r2SCAN predicts that La2Ni3AgAs4 in P-4m2, #115 has a N(EF) of 0.38 per eV per atom.
r2SCAN gives AgGeIrO6 in C2/c a N(EF) of 0.11 per eV per atom.
r2SCAN gives Ba5In2Bi in I4/mcm, #140 a N(EF) of 0.52 per eV per atom.
r2SCAN predicts that Ca2Pt3ZnGe4 in P-4m2, #115 has a N(EF) of 0.39 per eV per atom.
r2SCAN gives Ti2CuGa in P4/mmm, #123 a N(EF) of 0.51 per eV per atom.
r2SCAN predicts that ScRu5Al4 in P4/mmm, #123 has a N(EF) of 0.88 per eV per atom.
r2SCAN predicts that Sc3IrC4 in C2/m, #12 has a N(EF) of 0.17 per eV per atom.
r2SCAN predicts that Hf2TiPdN in P4/mmm has a N(EF) of 0.41 per eV per atom.